Simulation summary

Q: What does ωB97M-V//ωB97X-D3(BJ) give for gaseous VI3⁺ (cation of: vanadium triiodide)?
A: The ground-state spin multiplicity is 2.

Q: What does r2SCAN ΔSCF on r2SCAN+rVV10 geometries give for a C atom (bonded to O and 2 C, and to Ru of the surface) of intact adsorbed acetone on clean Ru(0001) (areal coverage of 0.99 per square nanometer) (remark: not checked against measurements)?
A: The core-level C 1s binding-energy shift (relative to C bonded to O and 2 C in gaseous acetone, after adding the adsorbate-free surface's work function) is -3.47 eV, the initial-state part of the C 1s shift (relative to C bonded to O and 2 C in gaseous acetone, after adding the adsorbate-free surface's work function) is 0.71 eV and the final-state (screening) part of the C 1s shift (relative to C bonded to O and 2 C in gaseous acetone, after adding the adsorbate-free surface's work function) is -4.18 eV.

Task: estimate the PBEsol result for vacancy-compensated Ba-doped HfO2 (monoclinic, P21/c) with 3.12% Ba on cation sites and 1.56% vacancies on O sites (εxx = εyy = -2% referred to the polar phase's (111) plane, this phase's own lowest-energy orientation, one SQS realization, Hf31BaO63) (remark: not checked against measurements; the monoclinic phase is strongly distorted).
Answer: shortest edge of the pseudocubic cell 5.053 Å, middle edge of the pseudocubic cell 5.137 Å and longest edge of the pseudocubic cell 5.348 Å

Task: estimate the r2SCAN+rVV10 result for SiMe4 adsorbed on Si(111), with one CH3 on each top Si atom (coverage 0.87 per nm², intact).
Answer: deformation energy of the surface 0.00 eV, deformation energy of the adsorbate 0.00 eV, interaction energy of the deformed adsorbate and surface -0.28 eV and nonlocal dispersion term of the adsorption energy -0.22 eV

Q: What does r2SCAN + a Boltzmann size-effect model give for β-molybdenum monoboride ((100) surface orientation, [001] transport direction, no grain boundaries, purely diffuse surface scattering) (remark: not checked against measurements; its bulk resistivity comes from a calculation that missed its lab check)?
A: The thin-film resistivity at 295 K (5 nm thick) is 15.9 μΩ cm, the thin-film resistivity at 295 K (10 nm thick) is 13.0 μΩ cm and the thin-film resistivity at 295 K (20 nm thick) is 11.5 μΩ cm.

Task: estimate the a mean-field microkinetic model on rev-vdW-DF2 (worse than guessing on published processes) result for Ir growth on the Ir(111) surface by thermal ALD with Ir(acac)3/CH3CH2I/H2 cycles (doses: 10 Pa for 2 s then 100 Pa for 10 s then 100 Pa for 10 s, with 5 s purges, acac: acetylacetonate) (remark: this model missed its lab check; the model has no sink for the precursor's carbon, so any that stays limits growth; by-products leave only because the model's crowding weakens their binding; self-limited growth, with solid C favoured).
Answer: net Ir growth per cycle (200 °C) 0.27 atoms/nm², net Ir growth per cycle (300 °C) 0.41 atoms/nm² and net Ir growth per cycle (400 °C) 0.27 atoms/nm²

Q: What does PBEsol give for KNbO3 crystallized in a perovskite lattice ((001) film at +2% biaxial strain, space group Amm2) (remark: not checked against measurements)?
A: The computed band gap is 2.1 eV.

Task: estimate the HSE06 on r2SCAN geometries result for an H atom (neighbours Zn at 1.72 Å (which has 4 O), Zn at 1.89 Å (5 O); nearest O at 2.04 and 2.38 Å) with the most spin in its sphere at interstitial H (charge 0; as H on metal; nearest metals Zn at 1.7 Å, Zn at 1.9 Å, Zn at 2.7 Å, In at 3.0 Å and Zn at 3.1 Å) in a-In–Ga–Zn–O with cation ratio In:Ga:Zn = 3:1:2 (remark: a learned potential made the glass; the structure isn't a minimum in HSE06; this form is never the stable one in HSE06).
Answer: isotropic ¹H hyperfine coupling 916 MHz, principal ¹H hyperfine value (smallest in size) 913 MHz, principal ¹H hyperfine value (middle in size) 914 MHz and principal ¹H hyperfine value (largest in size) 921 MHz